{"formula": "NiMn2Sb2O10", "sg": "P42/mnm", "xc": "r2SCAN+U", "remark": "not an altermagnet", "current spin polarization P (maximized over direction) [%]": 0.00, "max. AM spin splitting [eV]": 0.00, "mean altermagnetic spin-splitting energy ⟨ΔE⟩ [eV]": 0.000}
{"formula": "MnSO4·H2O", "sg": "C2/c, monoclinic", "xc": "r2SCAN+U", "current spin polarization P (maximized over direction) [%]": 0.00, "max. AM spin splitting [eV]": 0.00, "mean altermagnetic spin-splitting energy ⟨ΔE⟩ [eV]": 0.000, "energy by which the lowest altermagnetic ordering is favored over its best non-AM competitor [meV per magnetic atom]": -1.6}
{"formula": "Cu3HoO8Pb2Sr2", "sg": "P4/mmm, tetragonal", "xc": "DFT (r2SCAN)", "current spin polarization P (maximized over direction) [%]": 0.00, "max. AM spin splitting [eV]": 0.00, "mean altermagnetic spin-splitting energy ⟨ΔE⟩ [eV]": 0.000}
{"formula": "CoF6Mn", "sg": "P-1, triclinic", "xc": "r2SCAN+U", "remark": "not an altermagnet", "current spin polarization P (maximized over direction) [%]": 0.00, "max. AM spin splitting [eV]": 0.00, "mean altermagnetic spin-splitting energy ⟨ΔE⟩ [eV]": 0.000}
{"formula": "AlCu8Mn4Ni3", "sg": "P4/mmm, tetragonal", "xc": "DFT (r2SCAN)", "remark": "not an altermagnet", "current spin polarization P (maximized over direction) [%]": 0.00, "max. AM spin splitting [eV]": 0.00, "mean altermagnetic spin-splitting energy ⟨ΔE⟩ [eV]": 0.000}
{"formula": "Co3Ga4", "sg": "P4/mmm", "xc": "DFT (r2SCAN)", "remark": "not an altermagnet", "current spin polarization P (maximized over direction) [%]": 0.00, "max. AM spin splitting [eV]": 0.00, "mean altermagnetic spin-splitting energy ⟨ΔE⟩ [eV]": 0.000}
{"formula": "YMn2Co2Ga2Ge2", "sg": "I4mm", "xc": "DFT (r2SCAN)", "remark": "not an altermagnet", "current spin polarization P (maximized over direction) [%]": 0.00, "max. AM spin splitting [eV]": 0.00, "mean altermagnetic spin-splitting energy ⟨ΔE⟩ [eV]": 0.000}
{"formula": "Ba8O22V7", "sg": "C2/m, monoclinic", "xc": "r2SCAN+U", "remark": "not an altermagnet", "current spin polarization P (maximized over direction) [%]": 0.00, "max. AM spin splitting [eV]": 0.00, "mean altermagnetic spin-splitting energy ⟨ΔE⟩ [eV]": 0.000}
{"formula": "NbVSiO5", "sg": "C2/c", "xc": "r2SCAN+U", "remark": "not an altermagnet", "current spin polarization P (maximized over direction) [%]": 0.00, "max. AM spin splitting [eV]": 0.00, "mean altermagnetic spin-splitting energy ⟨ΔE⟩ [eV]": 0.000}
{"formula": "Ce2MnSe4", "sg": "P21, monoclinic", "xc": "DFT (r2SCAN)", "remark": "not an altermagnet, but too close in energy to one to be ranked", "current spin polarization P (maximized over direction) [%]": 0.00, "max. AM spin splitting [eV]": 0.00, "mean altermagnetic spin-splitting energy ⟨ΔE⟩ [eV]": 0.000}
{"formula": "O4TcV", "sg": "I41md, tetragonal", "xc": "DFT (r2SCAN)", "remark": "not an altermagnet", "current spin polarization P (maximized over direction) [%]": 0.00, "max. AM spin splitting [eV]": 0.00, "mean altermagnetic spin-splitting energy ⟨ΔE⟩ [eV]": 0.000}
{"formula": "CeCl6FeIn", "sg": "P42nm, tetragonal", "xc": "r2SCAN+U", "remark": "not an altermagnet, but too close in energy to one to be ranked", "current spin polarization P (maximized over direction) [%]": 0.00, "max. AM spin splitting [eV]": 0.00, "mean altermagnetic spin-splitting energy ⟨ΔE⟩ [eV]": 0.000}